{"formula": "orthorhombic SiS₂", "sg": "Pna2₁", "case": "biaxial ε∥ = +0.75%, (001) plane", "xc": "hybrid DFT (HSE06)", "lowest zone-center optical phonon frequency (negative if imaginary) [cm-1]": 90.17}
{"formula": "orthorhombic Pt₅Ta", "sg": "Cmmm", "case": "8 GPa", "xc": "EAM (force field)", "V/N [Å³ per atom]": 15.1}
{"formula": "tetragonal SnCa₂O₄", "sg": "I4/mmm", "xc": "DFT-PBEsol", "remark": "without LO-TO splitting", "highest Γ-point phonon frequency [cm-1]": 758}
{"formula": "MgCd3STe3", "sg": "P3m1", "xc": "DFT (r2SCAN)", "calculated direct gap Eg,dir [eV]": 1.323}
{"formula": "BiSeO", "sg": "I4/mmm", "case": "-1% uniaxial strain along [001]", "xc": "DFT (r2SCAN)", "V/N [Å³ per atom]": 20.6}
{"formula": "tetragonal AuLaSi", "sg": "I4̄m2", "xc": "MACE-MPA-0 (machine-learned potential)", "G_VRH [GPa]": 31.96, "VRH-averaged elastic modulus E [GPa]": 84.71, "C11 [GPa]": 119.9, "C12 [GPa]": 52.77, "C13 [GPa]": 60.82, "C33 [GPa]": 142.3}
{"formula": "tetragonal MgBa₂S₂Br₂", "sg": "I4/mmm", "xc": "PET-OMat-S+D3(BJ) (machine-learned potential)", "bulk modulus B0 [GPa]": 39}
{"formula": "monoclinic LaBa₃O₄", "sg": "C2/m", "xc": "DFT (r2SCAN)", "lowest zone-center optical phonon frequency (negative if imaginary) [cm-1]": 76.59}
{"formula": "tetragonal ZnHfMg", "sg": "P4/nmm", "xc": "DFT-PBEsol", "lowest zone-center optical phonon frequency (negative if imaginary) [cm-1]": 88.22}
{"formula": "tetragonal ZnLa₂O₂", "sg": "I4/mmm", "xc": "r2SCAN+SOC", "average DOS within approximately ±0.2 eV of the Fermi level [states/eV per atom]": 0.502}
{"formula": "orthorhombic ZnSrBa₂S₄", "sg": "Cmmm", "xc": "DFT (r2SCAN)", "remark": "without LO-TO splitting", "highest Γ-point phonon frequency [cm-1]": 277}
{"formula": "cubic Mo₂MgO₄", "sg": "Fd3̄m", "xc": "WC", "average DOS within approximately ±0.4 eV of the Fermi level [states/eV per atom]": 0.481}
{"formula": "cubic AlBi₃O", "sg": "Pm3̄m", "xc": "TPSS", "V/N [Å³ per atom]": 24.0}
{"formula": "tetragonal ordered Mg₀.₅Hg₀.₅SiSb₂", "sg": "I4̄", "xc": "HSE12s", "calculated bandgap [eV]": 0.89}
{"formula": "trigonal Zr₃SnSSe₇", "sg": "P3m1", "xc": "r2SCAN+D3(BJ)", "remark": "doubtful: two programs disagree under rVV10", "hole effective mass (harmonic mean over directions) [m0]": 0.313}
{"formula": "orthorhombic ordered TiPtSn₀.₇₅Si₀.₂₅", "sg": "Amm2", "xc": "DFT-PBEsol", "remark": "doubtful", "static k value": 25.2}